Simulation summary

Calculations on VO in C2/m with r²SCAN+DMFT at 600 K with no U on the anions yield an optical spectral weight ratio SW_DMFT/SW_band (0.5 eV cutoff) of 55 %, a daylight transmittance of a 10 nm film of the metal from dynamical mean-field theory of 44 %, a DMFT solar absorptance of a flat metal surface of 50 %, an absorption coefficient at a wavelength of 633 nm from dynamical mean-field theory of 50.4 per μm, a DMFT reflectance at 633 nm of 48 % and an energy gap of the paramagnetic state in the DFT+DMFT calculation of optical properties of 0.0 eV.